First-principles data

| formula | symmetry | system | theory | hole conductivity effective mass (directional harmonic mean) [m0] |
|---|---|---|---|---|
| TiSi3O8 | P3 | pressurized to 1.5 GPa | PBE | 1.890 |